Calculated properties

Task: estimate the rVV10 result for an isolated sheet of monoclinic AlB7N4P4 (space group Cm) (1 monolayer) (remark: doubtful: the k-mesh, or the interpolation on it, may be too coarse).
Answer: work function 5.25 eV

Q: What does GGA-PBEsol give for a tetragonal HfMn4P2(100) slab (space group P4_2/mnm) (t_film = 10.1 Å) (remark: doubtful)?
A: The work function is 4.41 eV.

Task: estimate the rev-vdW-DF2 result for a trigonal Mg2Ir3Sb(10-10) slab (space group P-3m1) (t_film = 11.5 Å).
Answer: work function 4.50 eV

Task: estimate the r²SCAN result for a trigonal CoPt2O6(10-11) slab (space group P-31m) (t_film = 12.0 Å).
Answer: work function 6.45 eV